Simulation summary

The (100) surface plane of Rh2Ge (rhodium germanide) [No. 62] (10.8 Å thick film) was studied in DFT-r2SCAN, where its work function equals 4.6 eV.

A sheet of CoSe2 [P-3m1] (2 layers) was studied in r2SCAN+rVV10, where its work function equals 5.8 eV.